First-principles data

Q: What does a hydrogen-like model (on r2SCAN's band mass) give for Si_Ga in monoclinic gallium oxide (remark: a hydrogen-like estimate)?
A: The donor level below the CBM (HSE06) is 0.03 eV and the deepest defect level from the nearest band edge (HSE06) is 0.03 eV.